{"compound": "elemental silicon", "system": "complex formed by a nickel interstitial defect and a substitutional sulfur impurity, total magnetization (μB): 0 for q = +2, 1 for q = +1", "method": "DFT (r2SCAN)", "generalised configuration coordinate offset ΔQ between the +2 and +1 charge states [amu^½ Å]": 1.32, "max. atomic displacement, +2/+1 [angstrom]": 0.14}